How well do first-principles methods describe Pr3Ni13B2 (P6/mmm)?

### Lattice constant c
| source | value | notes |
|---|---|---|
| PBE | 10.92 Å | calculated |
| lab | 10.96 Å | 298 K |
| lab | 10.929 Å | 298 K |

### Lattice constant a
| source | value | notes |
|---|---|---|
| PBE | 5.039 Å | calculated |
| lab | 5.019 Å | 298 K |
| lab | 5.048 Å | 298 K |